Q: What does harmonic transition-state theory on optB88-vdW//rev-vdW-DF2 give for N2H4* decomposition to 2 NH2* on the (111) surface of iridium already carrying 1.9 cyclopentadienyl (Cp) groups per square nanometer (1.61 nm² cell) (remark: the same calculation in rev-vdW-DF2 missed its lab check on clean surfaces' barriers; the layer has a lower arrangement that the search missed)?
A: The log10 of the forward rate constant in s⁻¹ (200 °C) is 8.5, the log10 of the forward rate constant in s⁻¹ (300 °C) is 9.1 and the log10 of the forward rate constant in s⁻¹ (400 °C) is 9.6.

Q: What does harmonic transition-state theory on RPBE//rev-vdW-DF2 give for the Ru(0001) surface step CH$_3$CH$_2$I(a) → CH$_2$CH$_2$I(a) + H(a) (1.9 MeCp/nm² preadsorbed) (1.59 nm² cell) (remark: the saddle is mainly another motion than the bond's breaking; further bonds break past the saddle)?
A: The log10 of the forward rate constant in s⁻¹ (200 °C) is 8.8, the log10 of the forward rate constant in s⁻¹ (300 °C) is 9.4 and the log10 of the forward rate constant in s⁻¹ (400 °C) is 9.8.

Task: estimate the harmonic transition-state theory on r2SCAN+rVV10//rev-vdW-DF2 result for *CH$_2$CHCH → *CH$_2$CCH + *H over Rh(100) (remark: the same calculation in rev-vdW-DF2 missed its lab check on barriers).
Answer: log10 of the forward rate constant in s⁻¹ (200 °C) 11.3, log10 of the forward rate constant in s⁻¹ (300 °C) 11.6, log10 of the forward rate constant in s⁻¹ (400 °C) 11.8 and log10 of the backward rate constant in s⁻¹ (300 °C, per site at unit coverages) 7.2

Q: What does harmonic transition-state theory on optB88-vdW//rev-vdW-DF2 give for the reaction Mo(CH2CHCHCH2)3* → Mo(CH2CHCHCH2)2(CH2CHCCH2)* + H* on Mo(110) precovered with 11.4 H per nm² (1.75 nm² cell) (remark: the same calculation in rev-vdW-DF2 missed its lab check on clean surfaces' barriers; may be too fast, as any rise to the separated fragments isn't counted)?
A: The log10 of the forward rate constant in s⁻¹ (200 °C) is 7.7, the log10 of the forward rate constant in s⁻¹ (300 °C) is 8.6, the log10 of the forward rate constant in s⁻¹ (400 °C) is 9.3 and the log10 of the reaction probability per collision from the gas (300 °C, if the layer doesn't block it) is 0.0.